r2SCAN molecular dynamics run on Si0.5Ge0.5(100) with Si-bonded OH and Ge-bonded H on each dimer, placed on alternate sides of the row, recoil ejection of Si(OH) from the surface, single-trajectory result for a 8.413 eV outward normal recoil of the whole Si(OH) group, 2 Si-Si and 1 Si-Ge bonds to the surface, Si 2.18 Å below the highest atom, 1.22 nm² cell at 0 K finished: magnetisation integrated within the Si(OH) group's atomic spheres at t = 103.29 fs = 0.16 μB, magnetisation integrated within the Si(OH) group's atomic spheres at t = 130.29 fs = 0.18 μB